Computed values

We ran WC on Ge1 Si4 Sn3 (Cm) and found that its calculated E$_{gap}$ is 0.00 eV.
When Hf3 S8 V1 (P$\bar{3}$m1) (biaxially strained by +2% in the (0001) plane) is calculated with LDA, the calculated E$_{gap}$ is 0.00 eV.
We ran HSE06+D3(BJ)+SOC on MoSi2-type OsAl$_{2}$ (biaxially strained by -0.8% in the (001) plane) (remark: doubtful: the step to a band edge, which was taken from another method's bands, may not hold here) and found that its calculated E$_{gap}$ is 1.15 eV.
We ran HSE on Cl1 Cu3 S3 Te1 (R3m) (+1.5% shear, axes [1$\bar{1}$00] and [11$\bar{2}$0]) and found that its calculated E$_{gap}$ is 1.73 eV.